Simulation summary

Calculations on tetragonal BGaP2 [P-4m2] (under biaxial strain of +2% in the (001) plane) with DFT (PBEsol) yield a shear modulus (Hill average) of 80.45 GPa, a Young's modulus (Hill average) of 192.3 GPa, an elastic constant C11 of 209.0 GPa, an elastic constant C12 of 30.38 GPa and an elastic constant C13 of 66.88 GPa.